First-principles data

When V_Si point defect in a suspended WSi₂N₄ monolayer is calculated with HSE (remark: such sites, shapes and spins missed their lab check), the net spin magnetic moment (q = -1) is 1 Bohr magnetons and the net spin magnetic moment (q = -2) is 0.0 Bohr magnetons. When the reaction CH3* + H* → CH4(g) (recombinative desorption) at two neighbouring top atoms (Ga-CH3 and Ga-H) on H/In₀.₂₅Ga₀.₇₅N(0001), with the reaction site excluded from the H coverage (H on three top atoms in four, 1.11 nm² cell) is calculated with RPBE//r2SCAN+rVV10 (remark: not checked against measurements; one random arrangement of the alloy), the energy of reaction to the separated products is 1.18 eV, the E_rxn, adsorbed final state, no desorption is 1.36 eV and the desorption energy of the gas-phase product is -0.18 eV. When the IrF₆/HCHO process for Ir, IrF₆(g) + 3 HCHO(g) → Ir(s) + 3 CO(g) + 6 HF(g) is calculated with RPBE//rev-vdW-DF2 (remark: this method missed its lab check, putting depositions too far uphill), the ZPE-uncorrected reaction energy (electronic energies only) is -4.92 eV, the reaction free energy at 200 °C with each gas at 1 bar is -8.42 eV, the reaction free energy at 300 °C with each gas at 1 bar is -9.12 eV and the reaction free energy at 400 °C with each gas at 1 bar is -9.82 eV. When the gas-phase dissociative electron attachment e⁻ + Sn(OH)(acac) → Sn(acac) + OH⁻ (acac: acetylacetonato) is calculated with B2GP-PLYP-D3(BJ)//ωB97X-D3(BJ) (remark: not checked against measurements), the minimum energy thermochemically required for the reaction at 0 K is 2.32 eV. When a C atom (in C4H10Al; bonded to 3 H and C; one of 2 alike) of the adsorbed product of the step O-H* + AlEt3 → O-AlEt2* + C2H6 on hydroxylated monoclinic HfO2(-111), with 2.3 terminal OH and 2.3 bridging OH per nm² (coverage 0.76 per nm²) is calculated with HSE06 ΔSCF on r2SCAN+rVV10 geometries (remark: not checked against measurements; the product may have lower forms), the C 1s binding energy shift relative to C bonded to 3 H and C in gas-phase AlEt3 is -0.79 eV. When H at the Σ5 symmetric tilt grain boundary with [001] tilt axis and (210) GB plane in bcc Mo (most stable site, one solute atom per 0.89 nm²) is calculated with r²SCAN, the nearest Mo neighbour distance from the H solute is 2.00 Å, the QTAIM charge of the H solute is -0.51 e and the V_Vor(H solute) is 10.0 Å^3. When the gas-phase dissociation SnH2(tBu) → SnH(tBu) + H is calculated with CCSD(T)//ωB97X-D3(BJ) (remark: not checked against measurements), the bond cleavage energy at 0 K is 2.03 eV. When the (V_O + B_Si) complex in hafnon (HfSiO₄) (in its lowest form at each charge) is calculated with DD-r2SCAN (remark: not checked against measurements), the E(+1/+2) - E_VBM is 0.83 eV, the pressure coefficient of the (+2/+1) charge transition level with respect to the valence band edge is -21 meV/GPa and the pressure coefficient of EC − ε(+2/+1) is 45 meV/GPa. When the reaction Ru(C6H6)(chd) → Ru(C6H6)* + chd (Ru(C6H6)(chd) = (benzene)(1,3-cyclohexadiene)ruthenium) on amorphous MoO3 with 4.1 OH per nm² (a model of molybdenum's native oxide) (1.46 nm² cell, gas at 10 Pa) is calculated with transition-state theory on optB88-vdW//r2SCAN+rVV10 (remark: r2SCAN+rVV10 missed its lab check on sticking probabilities; a lower path may exist; an upper limit; from a constrained structure, not a true saddle; one patch of a glass that a learned potential made; with estimated vibrations), the common logarithm of the net per-site reaction rate in s⁻¹ at 150 °C, competition from other reactions ignored is -6.5, the common logarithm of the net per-site reaction rate in s⁻¹ at 250 °C, competition from other reactions ignored is -2.9, the common logarithm of the net per-site reaction rate in s⁻¹ at 350 °C, competition from other reactions ignored is -0.7 and the common logarithm of the net per-site reaction rate in s⁻¹ at 450 °C, competition from other reactions ignored is -0.6. We ran r2SCAN+rVV10 on the etch step *NbF3 + *F → NbF4(g) (the Nb is an adatom, and takes F from the terrace) on Nb(110) with its terrace covered by 3.3 F per nm² (1.23 nm² cell) (remark: not checked against measurements; the initial surface has a lower form; the product is barely a minimum) and found that its energy of reaction to the adsorbed products, desorption energy not included is 0.45 eV. We ran HSE06 on r2SCAN geometries on the Holt-type inversion domain boundary on (10-10) in hexagonal BN in P6₃mc (remark: not checked against measurements) and found that its fault energy per unit area is 5509 mJ/m². When Fe_Ge in cristobalite-like GeSe₂ in I-42d is calculated with DD-RSH-CAM (remark: this method missed its lab check), the minimum stable charge q_min is -2 e. When Al_Zn in ZnO (charge +1, no free-carrier scattering, 1e20 defects/cm³, averaged over directions) is calculated with HSE06 (partly with r2SCAN force constants) + T-matrix and Boltzmann transport (remark: the same calculation in r2SCAN missed its lab check on dopants that give free carriers; the defect's scattering is probably a little low), the relative decrease in lattice thermal conductivity κL at 300 K is 16 % and the increase in inverse thermal conductivity at 300 K is 3.5 m K/kW. When the MnP-type NiSi(010) / 7 O atoms per nm² / MnP-type NiSi(010) junction (listed from the bottom up, close-packed rows parallel) is calculated with RPBE (remark: the same calculation in r2SCAN missed its lab check; an idealized interface), the work of separation along the weakest cleavage plane is 1.32 J/m2. When O at an interstitial site in a-In₂O₃ (at a site where it rests at charge 0 as a peroxide ion, with O bonded to In at 2.13 Å, and O bonded to In at 2.11 Å, In at 2.17 Å, Fermi level at the conduction band minimum, against ½O2) is calculated with DD-PBE0 (remark: a learned potential made the glass; not checked against measurements, and a related check on crystals missed; one site in one model), the E_f (q = 0) is 0.88 eV. We ran PBE0-D3(BJ)//ωB97X-D3(BJ) on the gas-phase ion-pair formation e⁻ + GeClI2 → GeClI⁺ + I⁻ + e⁻ (remark: not checked against measurements) and found that its minimum energy thermochemically required for the reaction at 0 K is 7.47 eV. When the mean line of the regular S atoms inside the monolayer WS2 in a stack of amorphous HfO₂/monolayer WS₂ stack is calculated with PBEsol ΔSCF on HSE06+D3(BJ) geometries (remark: one small model of the interface), the core-level S 2p3/2 binding energy (from the valence band maximum of monolayer WS2, calibrated to one measured line) is 161.71 eV. We ran ωB97M-V//PBE0-D3(BJ) on the gas-phase reaction Si(NMe2)3(StBu) → Si(NMe2)3(SH) + Me2C=CH2 (remark: not checked against measurements) and found that its single-step enthalpy barrier at 298 K is 222.8 kJ mol⁻¹, its ΔG^‡ for one step at 298 K, 1 bar is 216 kJ mol⁻¹, its ΔG^‡ for one step at 500 K, 1 bar is 213 kJ mol⁻¹ and its ΔG^‡ for one step at 700 K, 1 bar is 211 kJ mol⁻¹. We ran r²SCAN on O vacancy with added H near the amorphous HfO₂/amorphous In₃GaZn₂O₈ interface (0.5 Å into the amorphous In3GaZn2O8 from interface 1) (remark: one site in one model; a lower structure may be missing; the passivant doesn't stay bonded at the defect; not checked against measurements) and found that its E_reaction (passivation, H₂ reservoir) at EF = E_midgap of amorphous In₃GaZn₂O₈, negative for exothermic is -0.89 eV. When Mo/N-terminated β-Mo₂N(001) with adsorbed CH₃CHC is calculated with optB88-vdW//rev-vdW-DF2 (remark: the same calculation in rev-vdW-DF2 missed its lab check), the E_f (vs. CH₄(g), H₂(g)) is 1.77 eV. We ran r2SCAN+rVV10 on perovskite CaTiO3 with 1 Si for Ti in 8 formula units (stress-free, space group P-1, pseudocubic axes a ≤ b ≤ c) (remark: this method missed its lab check) and found that its soft-mode frequency along the a axis is 86 cm-1, its ω_soft (E ∥ b) is 86 cm-1, its soft-mode frequency along the c axis is 77 cm-1, its soft-mode fraction of the ionic dielectric constant along a is 0.25, its relative weight of the soft mode in the phonon part of the permittivity (E ∥ b) is 0.22 and its soft-mode fraction of the ionic dielectric tensor component ε_ion,cc is 0.61. We ran B2GP-PLYP-D3(BJ)//ωB97X-D3(BJ) on the gas-phase dissociative ionization e⁻ + AsH2I → AsHI + H⁺ + 2 e⁻ (remark: not checked against measurements) and found that its minimum energy thermochemically required for the reaction at 0 K is 16.41 eV. We ran B2GP-PLYP-D3(BJ)//ωB97X-D3(BJ) on gaseous WCl5(SMe2) (name: pentachloro(dimethyl sulfide)tungsten) (remark: not checked against measurements) and found that its vertical ionisation energy (VIE) is 7.85 eV, its adiabatic IE is 7.73 eV, its EA (vertical) is 2.82 eV, its EA_ad is 3.08 eV and its vertical photodetachment energy of the anion is 3.28 eV. When a surface Ta atom (bonded to 6 N; 4.1 Å below the surface's top heavy atom; one of 12 alike) of θ-TaN(0001), with a full layer of NH in the places of the next N is calculated with RPBE ΔSCF on r2SCAN+rVV10 geometries (remark: its lab check passed, but had no case like this; an idealized termination; the slab is probably too thin, so it may be 0.4 eV off; its calibration, in a metal, may not carry over), the EB(Ta 4f7/2) (EF = 0, calibrated to one experimental line) is 22.90 eV. We ran r²SCAN on zinc at the Σ5 (310)[001] symmetric tilt grain boundary in fcc rhodium (substituting for Rh 2.9 Å from the boundary plane, one solute atom per 0.91 nm²) (remark: this method missed its lab check) and found that its E_seg relative to a substitutional site in bulk Rh (negative if bound) is -0.05 eV. We ran r2SCAN+rVV10 on the reaction Si-CH3 + NH3 → Si-NH2 + CH4 of one molecule with one Si-CH3 bond in organosilica glass (SiCOH) with Si:CH3 = 3:1 (model composition Si₃₀C₁₀O₅₅H₃₀) (at one 1.83 Å bond picked as typical, with the attacked Si bonded to 3 O and 1 C, and the leaving C to 3 H and 1 Si at angles of 110°, 111° and 111° to the bond) (remark: this method missed its lab check on reaction energies; the glass is a bond-switching model) and found that its ΔE_rxn (vs. free molecule + empty glass, by-product removed to the gas phase, negative = favourable) is -0.66 eV. When aqueous [Ru(C5H7O2)(H2O)4]²⁺ (octahedral, doublet, ligand bound by 2 carbonyl O; ligand, in any protonation state: acetylacetonate) is calculated with B3LYP-D4/C-PCM with no outer waters, the bond length from Ru to the ligand's carbonyl O is 1.971 Å, the d_min(Ru–OH2) is 2.059 Å and the longest Ru–O(H2O) bond is 2.103 Å. When the (V_O + Hf_Si) complex in α-quartz SiO₂ in P3₂21 (net spin 0 μB at charge +2 and 1 μB at charge +1, in a metastable form at charge +1) is calculated with DD-r2SCAN (remark: it has rearranged away from the named sites; one charge is never the lowest (negative U); an unsure charge correction; one vibration describes it poorly; such barriers missed their lab check, and real ones can be far lower), the Eb (Marcus), hole capture, q = +1 is 2.34 eV. We ran r2SCAN-D4/SMD//B3LYP-D4 on the aqueous cleavage of the Si-O bond of SiF3-OSi(CH3)3 (a cluster model of a silylated oxide or low-k film) by acid hydrolysis with H3O⁺ (3 further explicit waters, etchant at 1 mol/L, associative path) (remark: this method missed its lab check; the change with temperature is unreliable) and found that its common logarithm of the transition-state theory (TST) rate per bond per second in 1 molar etchant at 80 °C is 0.5 and its common logarithm of the transition-state theory (TST) rate per bond per second in 1 molar etchant at 160 °C is 0.7. We ran HSE06 on r2SCAN+rVV10 geometries on wurtzite GaN with Gd on 16.7% of the cation sites ((0001) film at -2% biaxial strain, one quasi-random Ga40Gd8N48 cell, uniform polarization reversal through the layered hexagonal structure) (remark: 4f levels left out) and found that its theoretical energy band gap (at the transition state) is 2.63 eV. When gaseous Pb(OH)3⁺ (singlet, cation of: trihydroxolead) is calculated with ωB97X-D3(BJ), the zero-point energy EZP is 1.086 eV, the min. harmonic vib. freq. is 90 cm-1 and the highest harmonic frequency ω_max is 3780 cm-1. We ran HISS on Ge_Zr in monoclinic ZrO₂ (net spin 0 μB at charge 0 and 1 μB at charge -1) (remark: one charge is never the lowest (negative U); the host also self-traps holes; from an extrapolated curve; such barriers missed their lab check, and real ones can be far lower) and found that its Eb (Marcus), hole capture, q = -1 is 0.72 eV.